Simulation summary

wurtz-stannite Ag2HgGeS4 in Pmn21; HSE06; median of the energy distribution of optical transitions 6.437 eV
NiCdF6 in R-3, Zn substituting for Cd, 1 in 4; vdW-DF2; median of the energy distribution of optical transitions 2.970 eV
OsGe in P2₁3, no. 198; GW (G0W0@PBEsol); median of the energy distribution of optical transitions 3.195 eV
Pb₅SnS₃Te₂Se in Cm, no. 8; MGGAC; median of the energy distribution of optical transitions 3.134 eV
YGe2TaO8 in I-4m2, S substituting for O (site 1 of 2), 12.5% S; TM; median of the energy distribution of optical transitions 7.267 eV
HgCu₂SiSe₂Te₂ in Aem2, no. 39; HSE06; median of the energy distribution of optical transitions 4.311 eV
Ag2HgSiS4 in Pmn21; HSE06; median of the energy distribution of optical transitions 6.799 eV
Li₄Cl₃Br in Pm3̄m, no. 221; mTASK; median of the energy distribution of optical transitions 13.43 eV
Ge₃AsO₄F₃ in R3, no. 146; HSE06; median of the energy distribution of optical transitions 8.654 eV
KNaCdSnS4 in C2; MS2; median of the energy distribution of optical transitions 6.257 eV
NbTaSr₃O₈ in R3m, no. 160; evGW0@r2SCAN; median of the energy distribution of optical transitions 10.43 eV
ZnCd4SeS4 in P1; HSE06; median of the energy distribution of optical transitions 6.938 eV; excess enthalpy over a mechanical mixture of I4̄ ZnCd₄Se₅ and I4̄ ZnCd₄S₅ 2.505 meV/atom
Hf₃In₄O₁₂ in P1, no. 1; r2SCAN+rVV10; median of the energy distribution of optical transitions 9.008 eV
GaAgMg₂S₄ in I4̄2m, no. 121; RS-DDH; median of the energy distribution of optical transitions 8.018 eV
Ba₂N₆BrCl in Pm, no. 6; mBEEF; median of the energy distribution of optical transitions 8.354 eV
TiHfCd₂O₆ in R3, no. 146; r2SCAN; median of the energy distribution of optical transitions 7.481 eV; excess enthalpy over a mechanical mixture of R3̄ CdHfO₃ and R3̄ CdTiO₃ 5.578 meV/atom
Ag₄SiGeS₆ in Cm, no. 8; SCAN; median of the energy distribution of optical transitions 5.494 eV
CsRb2Au3As2 in C2/m; HSE06; median of the energy distribution of optical transitions 3.873 eV
BiSb₇O₁₄ in P1, no. 1; PBEsol; median of the energy distribution of optical transitions 5.998 eV
Hg₂Sn₄SeS₂Te₃ in Pm, no. 6; PBE0-1/3; median of the energy distribution of optical transitions 3.639 eV
Ba3SiS4O in R3m; r2SCAN; median of the energy distribution of optical transitions 6.927 eV; excess enthalpy over a mechanical mixture of P4̄3m Ba₃SiO₅ and P4̄3m Ba₃SiS₅ -28.88 meV/atom
ZrTi3O8 in Pm; PBEsol; median of the energy distribution of optical transitions 6.218 eV; excess enthalpy over a mechanical mixture of Pnma TiO₂ and Pnma ZrO₂ 27.25 meV/atom
ReLi₅N₄ in Pmmn, no. 59, technetium substitutional on rhenium (Tc_Re), sublattice concentration 1/4; PBEsol; median of the energy distribution of optical transitions 5.693 eV
AgTlK₂H₄ in Imm2, no. 44; M05; median of the energy distribution of optical transitions 5.036 eV
BiRhS in P2₁3, no. 198; HSE06; median of the energy distribution of optical transitions 3.092 eV
ZnInNO in Pca21; HSE06; median of the energy distribution of optical transitions 6.695 eV
silicon(IV) oxide in Ibam, no. 72; mBJ; median of the energy distribution of optical transitions 16.73 eV
Hg₃ZnBeTe₅ in Pm, no. 6; HSE06; median of the energy distribution of optical transitions 4.212 eV
Sr2Y2Cu2SeSTe4 in Amm2; B3LYP; median of the energy distribution of optical transitions 5.721 eV
YBi2ScO6 in P1; PBEsol; median of the energy distribution of optical transitions 6.086 eV; excess enthalpy over a mechanical mixture of R3̄ Y₃ScO₆ and R3̄ Bi₃ScO₆ 9.112 meV/atom
In₂Cd₄CuNaS₈ in Amm2, no. 38; HSE06; median of the energy distribution of optical transitions 6.588 eV
disodium hexafluorotitanate in P3̄1m, no. 162; r2SCAN; median of the energy distribution of optical transitions 9.497 eV